* GaMe3 adsorbed on fluorinated bixbyite In2O3(111), with 10.1 F per nm², coverage 0.56 per nm², intact: RPBE-D3//r²SCAN+rVV10 (remark: not checked against measurements; one of several forms of this termination; at best metastable, as a reacted form is lower in r2SCAN+rVV10; a bond of the surface opens) adsorption energy (negative if bound) -0.70 eV
* HCl on the GaN(0001) surface with 3/4 ML OH and 1/4 ML H2O on the top Ga atoms, 0.95 intact molecules per nm²: RPA+rSE@PBEsol//r²SCAN+rVV10 (remark: not checked against measurements; the slab has an unscreened polarization field; the surface is metastable, as it has a lower form; at best metastable, as a reacted form is lower in r2SCAN+rVV10) adsorption energy (negative if bound) -0.32 eV
* SrTiO3/CaTiO3 superlattice (perovskite structure, (111) orientation), 1 and 1 cation planes in turn, stress-free, space group Pmn21: r²SCAN+rVV10 (remark: not checked against measurements) mean bond length of Sr 2.663 Å, shortest bond of Sr 2.464 Å, effective coordination number of Sr 10.3, largest displacement of Sr from its ideal site 0.07 Å, mean bond length of Ca 2.536 Å, shortest bond of Ca 2.420 Å
* Ga0.75Sc0.25N (wurtzite), In content 4.17% of cation sites, no applied stress, one SQS realization with cell contents Ga34Sc12In2N48: HSE06 (remark: not checked against measurements) electromechanical coupling kt² 6.8 %
* α-cristobalite SiO2(101) with 4.9 single silanols per nm², etch step (*O)3ZrF + HCl(g) → (*O)2ZrClF···*OH (HCl adding across the Zr-O back bond; Zr in place of the reacting Si atom), 1.63 nm² cell: transition-state theory on HSE06-D3(BJ)//r²SCAN+rVV10 with a ωB97M-V cluster correction (remark: r2SCAN+rVV10 missed its lab check on barriers) log10 of the rate of crossing the barrier in s⁻¹ (from the gas at 1 Torr, per free site, 25 °C) 4.4, log10 of the rate of crossing the barrier in s⁻¹ (from the gas at 1 Torr, per free site, 250 °C) 3.6, log10 of the rate of crossing the barrier in s⁻¹ (from the gas at 1 Torr, per free site, 600 °C) 3.2
* gaseous Ta(NEt)Br3⁻, doublet, anion of: tribromo(ethylimido)tantalum: ωB97X-D3(BJ) zero-point energy 1.983 eV
* glassy InGaZnO4, In atom (bonded to 5 O; 3.19 Å from the defect) at an O vacancy holding one H (charge +1; as H on metal; the missing O was bonded to 1 In, 1 Ga and 1 Zn; nearest metals Zn at 2.0 Å, Ga at 2.0 Å, In at 2.5 Å, Ga at 2.7 Å and Ga at 3.1 Å): HSE06 on r²SCAN geometries (remark: such values missed their lab check, which had only other elements; a learned potential made the glass) quadrupole coupling C_Q of ¹¹⁵In -232 MHz
* amorphous SiO2 with one OH group to six Si (modelled as Si36O75H6), reaction Si-O + H2 → Si-H + H-O of one molecule with one Si-O bond, lowest found in a search over such bonds: rev-vdW-DF2 on r²SCAN+rVV10 geometries (remark: the same calculation in r2SCAN+rVV10 missed its lab check on reaction energies; the glass is a bond-switching model) reaction energy (from the free gas and the empty glass, negative if favourable) 0.54 eV